First-principles data

With r²SCAN, we obtain for CCo2GeY (Cmcm) an elastic shear modulus of 86.6 GPa, an E of 219 GPa, a Poisson's ratio of 0.26, a density ρ of 7.17 g/cm³, a bulk modulus of 152 GPa and an elastic anisotropy index Aᵁ of 0.29.